Computed values

vdW-DF predicts that the (0001) facet of CoMgO$_3$ [R$\bar{3}$] (18.0 Å thick) (remark: doubtful: it includes the strain energy of another functional's geometry) has an E$_{surf}$ of 1.16 J/m².
DFT (PBEsol) gives Mg-site Sb ($\mathrm{Sb_{Mg}}$) in MgBaSiS$_4$ [P2$_1$/m] (1 in every 4 substituted) a net spin magnetisation per cell of 1 Bohr magnetons and a largest local spin magnetic moment μ$_{spin}$ of 0.332 Bohr magnetons.
DFT (r2SCAN) predicts that the (11$\bar{2}$0) facet of WTaN [P3m1] (6.1 Å thick) has an E$_{surf}$ of 2.16 J/m².
r2SCAN+SOC gives Sb-site Ge ($\mathrm{Ge_{Sb}}$) (site 4 of 4) in GaIn$_5$As$_2$Sb$_4$ [Pm] (1 in every 8 substituted) (remark: doubtful: it includes the strain energy of another functional's geometry) a substitutional energy of 0.60 eV.
r2SCAN+SOC predicts that Sn-site Ge ($\mathrm{Ge_{Sn}}$) in SnAu$_2$Ba [P6$_3$/mmc] (1 in every 8 substituted) has a D(E) averaged from about 0.4 eV below to about 0.4 eV above E$_F$ of 0.459 states/eV per atom.
DFT (r2SCAN) predicts that the (11$\bar{2}$0) facet of AlPdSr$_2$ [R3m] (17.4 Å thick) has a D(E) averaged from about 0.2 eV below to about 0.2 eV above E$_F$ of 0.758 states/eV per atom.
DFT (r2SCAN) gives a neutral O vacancy in H2Cu3O2F4 [P21/c] (44-atom cell) (remark: not the ground state; doubtful: the result may have an error that comes from the set-up or the analysis) an average outward breathing displacement of the defect's nearest neighbours of 0.621 Å.
DFT-LDA predicts that Ni$_2$Pd$_2$Ca$_3$SrAs$_8$ [Cm] (remark: doubtful: it includes the strain energy of another functional's geometry) has an energy relative to the composition-weighted average of Sr$_2$PdNiAs$_4$ and Ca$_2$PdNiAs$_4$ in their Amm2 forms of 7.082 meV atom⁻¹.
DFT (PBEsol) predicts that a (100) slab of NiCo$_2$Ta (thickness ≈ 9 Å) has a work function φ of 4.54 eV.
DFT (r2SCAN) gives Ga-site Pb ($\mathrm{Pb_{Ga}}$) (12-fold site) in Ga$_5$PdSc$_3$ [P$\bar{6}$2m] (6.67% Pb substitution) an a of 6.708 Å, a unit-cell parameter c of 4.120 Å, an average distance from the dopant site to its 12 nearest neighbors of 2.993 Å and a per-atom volume change ΔV/V$_0$ of 2.505 %.
DFT-LDA gives the neutral As vacancy ($\mathrm{V_{As}}$) (site 2 of 3) in AuPd$_3$Ca$_2$As$_4$ [P$\bar{4}$m2] (40-atom supercell, referenced to the pure elements) (remark: doubtful: it includes the strain energy of another functional's geometry) a formation energy E$_f$ of 1.58 eV.
DFT-LDA predicts that the (110) facet of SnIrRuMg [F$\bar{4}$3m] (8.9 Å thick) has a D(E) averaged from about 0.2 eV below to about 0.2 eV above E$_F$ of 0.761 states/eV per atom.
DFT (r2SCAN) gives a neutral Cr-on-Pd antisite defect ($\mathrm{Cr_{Pd}}$) in a sheet of Pd$_2$CrO$_6$ (27-atom supercell, referenced to the pure elements) (remark: doubtful) a formation energy E$_f$ of -4.47 eV.
DFT (r2SCAN) predicts that the (010) facet of RhZrMg [Pnma] (9.4 Å thick) has a nearest-neighbor distance averaged over all atoms of 2.625 Å, a height difference between the highest and lowest nuclei in the film of 7.328 Å and a min. internuclear distance of 2.568 Å.
DFT (PBEsol) gives the (10$\bar{1}$0) facet of Sn$_3$Rh$_2$IrSc$_3$ [P$\bar{6}$2m] (19.2 Å thick) a work function φ of 4.10 eV.
hybrid DFT (HSE06) predicts that Nb substituting for Si in Lu2Si2O7 [C2/m] (1 in 6) has an a of 6.735 Å, a cell parameter along the b axis of 8.978 Å, a unit-cell parameter c of 4.845 Å, an average distance from the dopant site to its 4 nearest neighbors of 1.911 Å and a per-atom volume change ΔV/V$_0$ of 3.201 %.